Calculated properties

Compound & Space group & Case & Method & Remark & d_Ru–C (4 nearest C) [Å] \\
\hline
C & Fd3̄m, no. 227 & substitutional Ru (RuC), charge +1, 1 unpaired electron & DFT (r2SCAN) & rough, as its electronic state depends on the k-points & 1.83 \\